First-principles data

* cubic yttrium oxide (Ia3̄, #206), complex of a vacant O site and a Zr dopant on an Y site (Va_O–Zr_Y), charge state -1, at the Y site coordinated by 6 O at 2.25–2.33 Å: r²SCAN (remark: such values missed their lab check; the ground state's spin is unsure) initial-state O 1s BE shift vs. pristine bulk (one atom, 6.5 Å from defect center) -0.34 eV
* β-gallium oxide, complex of an In dopant on a Ga site and a Ge dopant on a Ga site (In_Ga–Ge_Ga), charge state +1, at two Ga sites coordinated by 4 O at 1.84–1.87 Å and 6 O at 1.94–2.07 Å, respectively: r²SCAN (remark: such values missed their lab check) initial-state chemical shift of the oxygen 1s binding energy, referenced to the perfect lattice, for the atom with the higher value of 2 distinct kinds lying 3.0 Å from the centre of the defect 0.84 eV, initial-state O 1s BE shift vs. pristine bulk (one atom, 3.2 Å from defect center) 0.21 eV, initial-state O 1s BE shift vs. pristine bulk (one atom, 3.3 Å from defect center) 0.27 eV, initial-state O 1s BE shift vs. pristine bulk (one atom, 3.7 Å from defect center) 0.20 eV
* magnesium oxide, complex of a Ga dopant on a Mg site and a B dopant on a Mg site (Ga_Mg–B_Mg), net charge +2 e: r²SCAN (remark: such values missed their lab check) initial-state O 1s core-level binding-energy shift relative to the perfect crystal, averaged over 2 atoms 3.7 Å from the defect center 0.96 eV, initial-state O 1s BE shift vs. pristine bulk (one atom, 4.4 Å from defect center) 0.79 eV
* baddeleyite-type hafnium oxide, complex of a Zr dopant on a Hf site and a Lu dopant on a Hf site (Zr_Hf–Lu_Hf), net charge -1 e: r²SCAN (remark: such values missed their lab check) initial-state chemical shift of the oxygen 1s binding energy, referenced to the perfect lattice, for the atom with the higher value of 2 distinct kinds lying 3.0 Å from the centre of the defect -0.21 eV, initial-state O 1s BE shift vs. pristine bulk (one atom, 3.3 Å from defect center) -0.41 eV, initial-state O 1s core-level binding-energy shift relative to the perfect crystal (single atom 3.8 Å from the defect center, lower value of the 2 inequivalent sites at that distance) -0.38 eV, initial-state chemical shift of the oxygen 1s binding energy, referenced to the perfect lattice, for the atom with the higher value of 2 distinct kinds lying 3.8 Å from the centre of the defect -0.17 eV, initial-state ΔE_B(O 1s) w.r.t. perfect crystal (avg. of 2 atoms at r = 4.1 Å from defect center, lower-valued of 2 site types at this r) -0.29 eV, initial-state chemical shift of the oxygen 1s binding energy, referenced to the perfect lattice, for the atom with the higher value of 2 distinct kinds lying 4.1 Å from the centre of the defect -0.17 eV
* HZO (Pc, #7), complex of an Y dopant on a Hf site and a Sr dopant on a Hf site (Y_Hf–Sr_Hf), ferroelectric orthorhombic phase with alternating (001) planes of Hf and Zr, q = -1: r²SCAN (remark: such values missed their lab check) initial-state O 1s core-level binding-energy shift relative to the perfect crystal (single atom 4.2 Å from the defect center, lower value of the 2 inequivalent sites at that distance) -0.63 eV, initial-state chemical shift of the oxygen 1s binding energy, referenced to the perfect lattice, for the atom with the higher value of 2 distinct kinds lying 4.2 Å from the centre of the defect -0.48 eV
* hafnon (hafnium silicate), complex of a P dopant on a Si site and an Al dopant on a Si site (P_Si–Al_Si), net charge 0 e: r²SCAN (remark: such values missed their lab check) initial-state O 1s BE shift vs. pristine bulk (one atom, 4.1 Å from defect center) -0.03 eV, initial-state O 1s BE shift vs. pristine bulk (one atom, 4.2 Å from defect center) 0.08 eV
* monoclinic zirconia, complex of a Si dopant on a Zr site and a Ge dopant on a Zr site (Si_Zr–Ge_Zr), net charge -2 e: r²SCAN (remark: such values missed their lab check) initial-state O 1s BE shift vs. pristine bulk (one atom, 0.5 Å from defect center) -0.36 eV, initial-state O 1s BE shift vs. pristine bulk (one atom, 2.5 Å from defect center) -0.15 eV, initial-state O 1s BE shift vs. pristine bulk (one atom, 2.7 Å from defect center) 0.23 eV, initial-state O 1s core-level binding-energy shift relative to the perfect crystal (single atom 2.8 Å from the defect center, lower value of the 2 inequivalent sites at that distance) -0.89 eV, initial-state chemical shift of the oxygen 1s binding energy, referenced to the perfect lattice, for the atom with the higher value of 2 distinct kinds lying 2.8 Å from the centre of the defect -0.13 eV, initial-state O 1s BE shift vs. pristine bulk (one atom, 2.9 Å from defect center) 0.16 eV
* hexagonal lanthanum oxide, complex of a Si dopant on a La site and an Al dopant on a La site (Si_La–Al_La), net charge -1 e: r²SCAN (remark: such values missed their lab check) initial-state O 1s BE shift vs. pristine bulk (one atom, 3.7 Å from defect center) -0.36 eV, initial-state O 1s core-level binding-energy shift relative to the perfect crystal (single atom 4.1 Å from the defect center, lower value of the 2 inequivalent sites at that distance) 0.02 eV, initial-state chemical shift of the oxygen 1s binding energy, referenced to the perfect lattice, for the atom with the higher value of 2 distinct kinds lying 4.1 Å from the centre of the defect 0.64 eV, initial-state O 1s BE shift vs. pristine bulk (one atom, 4.2 Å from defect center) -0.46 eV, initial-state O 1s BE shift vs. pristine bulk (one atom, 5.1 Å from defect center) -0.38 eV
* α-tin monoxide (P4/nmm, #129), complex of a vacant Sn site and a F dopant on an O site (Va_Sn–F_O), net charge -1 e: r²SCAN (remark: such values missed their lab check) initial-state O 1s core-level binding-energy shift relative to the perfect crystal, averaged over 2 atoms 2.4 Å from the defect center -0.72 eV, initial-state O 1s BE shift vs. pristine bulk (one atom, 3.1 Å from defect center) -0.80 eV, initial-state O 1s core-level binding-energy shift relative to the perfect crystal, averaged over 2 atoms 3.4 Å from the defect center -0.17 eV, initial-state O 1s core-level binding-energy shift relative to the perfect crystal, averaged over 2 atoms 5.2 Å from the defect center -0.37 eV
* c-indium oxide, complex of a Mo dopant on an In site and a C dopant on an O site (Mo_In–C_O), charge state +1, at the In site coordinated by 6 O at 2.13–2.23 Å: r²SCAN (remark: such values missed their lab check) initial-state O 1s core-level binding-energy shift relative to the perfect crystal, averaged over 2 atoms 3.6 Å from the defect center 0.29 eV, initial-state O 1s core-level binding-energy shift relative to the perfect crystal, averaged over 2 atoms 3.7 Å from the defect center 0.31 eV, initial-state O 1s BE shift vs. pristine bulk (one atom, 3.8 Å from defect center) 0.19 eV, initial-state O 1s BE shift vs. pristine bulk (one atom, 4.8 Å from defect center) 0.46 eV
* rhombohedral lanthanum aluminate (R3̄c, #167), complex of a Sr dopant on a La site and a Mg dopant on an Al site (Sr_La–Mg_Al), net charge 0 e: r²SCAN (remark: such values missed their lab check) initial-state O 1s BE shift vs. pristine bulk (one atom, 1.6 Å from defect center) -0.30 eV, initial-state O 1s BE shift vs. pristine bulk (one atom, 1.8 Å from defect center) -0.34 eV, initial-state O 1s BE shift vs. pristine bulk (one atom, 1.9 Å from defect center) 3.20 eV, initial-state ΔBE(O 1s) w.r.t. perfect crystal (one atom at r = 3.1 Å from defect center, 3rd highest value of 3 site types at this r) -0.28 eV, oxygen 1s initial-state chemical shift in binding energy, referenced to the perfect lattice, for the atom with the 2nd highest value among 3 distinct kinds lying 3.1 Å from the centre of the defect -0.15 eV, initial-state O 1s core-level binding-energy shift relative to the perfect crystal (single atom 3.1 Å from the defect center, highest value among 3 inequivalent sites at that distance) -0.09 eV
* rutile (titanium dioxide), Rh dopant on a Ti site (Rh_Ti), net charge -1 e: r²SCAN (remark: such values missed their lab check) initial-state O 1s core-level binding-energy shift relative to the perfect crystal, averaged over 6 atoms 2.0 Å from the defect center 0.26 eV, initial-state O 1s core-level binding-energy shift relative to the perfect crystal, averaged over 4 atoms 3.5 Å from the defect center 0.03 eV, initial-state O 1s BE shift vs. pristine bulk (one atom, 3.6 Å from defect center) 0.02 eV
* zircon-type ZrSiO₄, complex of interstitial H and a vacant Zr site (Hᵢ–Va_Zr), net charge -3 e: r²SCAN (remark: such values missed their lab check) initial-state O 1s BE shift vs. pristine bulk (one atom, 2.8 Å from defect center) -2.03 eV, initial-state Si 2p BE shift vs. pristine bulk (one atom, 2.8 Å from defect center) -1.24 eV, initial-state Si 2p BE shift vs. pristine bulk (one atom, 3.0 Å from defect center) -0.37 eV, initial-state O 1s BE shift vs. pristine bulk (one atom, 3.1 Å from defect center) -1.78 eV, initial-state Si 2p BE shift vs. pristine bulk (one atom, 3.3 Å from defect center) -1.21 eV, initial-state O 1s BE shift vs. pristine bulk (one atom, 3.6 Å from defect center) -0.62 eV
* α-Al2O3 (R-3c), Hf on Al's site next to a vacancy of O, charge +1: r²SCAN (remark: such values missed their lab check) initial-state O 1s core-level binding-energy shift relative to the perfect crystal, averaged over 2 atoms 3.0 Å from the defect center 0.43 eV, initial-state O 1s BE shift vs. pristine bulk (one atom, 3.2 Å from defect center) 0.58 eV, initial-state O 1s BE shift vs. pristine bulk (one atom, 3.3 Å from defect center) 0.44 eV
* cuprite (cuprous oxide), complex of interstitial H and a Cl dopant on an O site (Hᵢ–Cl_O), net charge 0 e: r²SCAN (remark: such values missed their lab check) initial-state O 1s BE shift vs. pristine bulk (one atom, 3.5 Å from defect center) -0.37 eV, initial-state O 1s BE shift vs. pristine bulk (one atom, 3.8 Å from defect center) -0.31 eV, initial-state O 1s BE shift vs. pristine bulk (one atom, 4.7 Å from defect center) -0.24 eV